Q: What does rev-vdW-DF2//r2SCAN+rVV10 give for the removal of one surface atom as CuF(g) on F/Cu(111) with 27.3 F atoms nm⁻² adsorbed on the originally clean surface (0.66 nm² cell) (remark: not checked against measurements; a rebuilt layer, which a real surface needn't reach; an upper bound; its electronic state is in doubt)?
A: The energy of removal at the most favourable site found, using surface ligands where any are needed is 3.19 eV.

Task: estimate the RPBE//r2SCAN+rVV10 result for the removal of one surface atom as H2O(g) on rearranged configuration of a-Al2O3 with surface OH after HF adsorption at 0.9 molecules/nm² (1.11 nm² cell) (remark: not checked against measurements; a rebuilt layer, which a real surface needn't reach; an upper bound; one patch of a glass that a learned potential made).
Answer: energy of removal at the most favourable site found, using surface ligands where any are needed 0.56 eV

Task: estimate the rev-vdW-DF2//r2SCAN+rVV10 result for the removal of one surface atom as GeCl4(g) on Si0.5Ge0.5(100)-(2×1), with one H on each dimer atom, after replacing 6.5 H per nm² by Cl (1.23 nm² cell) (remark: not checked against measurements; an upper bound; one random arrangement of the alloy).
Answer: energy of removal at the most favourable site found, using surface ligands where any are needed 6.21 eV

Q: What does r2SCAN+rVV10 give for the removal of one surface atom as AlF3(g) on initially clean AlN(10-10) with 6.5 adsorbed HF molecules per nm² (0.93 nm² cell) (remark: not checked against measurements; an upper bound)?
A: The energy of removal at the most favourable site found, using surface ligands where any are needed is 7.86 eV.

Task: estimate the r2SCAN+rVV10 result for the removal of one surface atom as ZnCl2(g) on initially bare amorphous InGaZnO4 surface after substitution of 2 Cl for each of 1.7 O atoms per nm² (1.16 nm² cell) (remark: not checked against measurements; an upper bound; one patch of a glass that a learned potential made).
Answer: energy of removal at the most favourable site found, using surface ligands where any are needed 3.38 eV

Q: What does HSE06//r2SCAN+rVV10 give for the removal of one surface atom as SiBr4(g) on Br-exchanged Si(100)-(2×1):H (one H per dimer atom) with 3.4 H per nm² converted to Br (1.18 nm² cell) (remark: not checked against measurements; an upper bound)?
A: The energy of removal at the most favourable site found, using surface ligands where any are needed is 6.64 eV.

Task: estimate the rev-vdW-DF2//r2SCAN+rVV10 result for the removal of one surface atom as GaF3(g) on OH-terminated β-Ga2O3(010) (5.8 terminal and 5.8 bridging groups per nm²) after exchange of 11.6 OH groups per nm² for fluorine (1.37 nm² cell) (remark: not checked against measurements; a rebuilt layer, which a real surface needn't reach; an upper bound).
Answer: energy of removal at the most favourable site found, using surface ligands where any are needed 4.32 eV

Task: estimate the r2SCAN+rVV10 result for the removal of one surface atom as MgCl2(g) on initially bare MgO(100), after replacing 0.7 O per nm² by 2 Cl each (1.41 nm² cell) (remark: not checked against measurements; an upper bound).
Answer: energy of removal at the most favourable site found, using surface ligands where any are needed 5.88 eV